Compound	Space group	System	Method	Result
MgPtIn	I4mm	(100) surface, 5.2 Å film	r²SCAN+SOC	work function 4.13 eV
Ti-Ag-Au-Ga compound TiAgAuGa	P4/nmm	-	PBEsol+SOC	magnetic moment per atom 0.23 μB per atom
W-Al compound WAl5	C2/c	Hf substitutional on W (HfW), 1 in 6	r²SCAN+SOC	DOS within ~0.4 eV of E_F 0.228 states/eV per atom
Mn-Au compound MnAu3	-	(100)-cut slab, about 8 Å thick, with Cu for the outermost Au	PBEsol	mean distance to the closest neighbouring atom 2.549 Å; thickness between the outermost atoms 5.594 Å; shortest interatomic distance between a substituted site and the remainder of the film 2.497 Å